{"compound": "ordered Mg0.75Cd0.25Te", "space_group": "P-43m", "system": "arsenic interstitial (As_i), an ordered alloy", "method": "HSE06", "remark": "the guest may have taken a host atom's site", "distance from the As atom to its nearest neighbour, Te (charge +3) [Å]": 2.71}